First-principles data

Crystal  Space group  Functional  Remark  Result
FeIn2SiSe6  P1  r2SCAN+rVV10  -  maximum local magnetic moment 3.40 μB; saturation magnetic polarisation J_s 0.00 T; energy change from FM to the most stable non-FM ordering -25 meV per magnetic atom
SnVF4  P2_1/c  r2SCAN+U+rVV10  -  maximum local magnetic moment 2.26 μB; saturation magnetic polarisation J_s 0.00 T; energy change from FM to the most stable non-FM ordering -7 meV per magnetic atom
Fe2IrPd  R-3m  r2SCAN  -  maximum local magnetic moment 3.14 μB; saturation magnetic polarisation J_s 0.00 T; magnitude of the spin polarization at the Fermi level 0.00 %; energy change from FM to the most stable non-FM ordering -65 meV per magnetic atom
VWO4  Pbcn  r2SCAN  the magnetic order is undecided  maximum local magnetic moment 1.67 μB; saturation magnetic polarisation J_s 0.00 T; magnitude of the spin polarization at the Fermi level 0.00 %; energy change from FM to the most stable non-FM ordering -16 meV per magnetic atom
Ba2CrRuO6  P-6m2  r2SCAN  -  maximum local magnetic moment 2.07 μB; saturation magnetic polarisation J_s 0.00 T; energy change from FM to the most stable non-FM ordering -299 meV per magnetic atom
CuMgFeO3  P2/m  r2SCAN+U  -  maximum local magnetic moment 3.99 μB; saturation magnetic polarisation J_s 0.00 T; energy change from FM to the most stable non-FM ordering -6 meV per magnetic atom
CaNiIn2O5  P2/m  r2SCAN+U  -  maximum local magnetic moment 1.66 μB; saturation magnetic polarisation J_s 0.00 T; energy change from FM to the most stable non-FM ordering -68 meV per magnetic atom
Mn3Ni24Sn5  Pm-3m  r2SCAN  -  maximum local magnetic moment 3.69 μB; saturation magnetic polarisation J_s 0.61 T; magnitude of the spin polarization at the Fermi level 41 %; energy change from FM to the most stable non-FM ordering 172 meV per magnetic atom